- In8N5P3 in Pm, neutral Cu interstitial, 32-atom cell, from the pure elements: DFT-PBEsol energy of formation 0.92 eV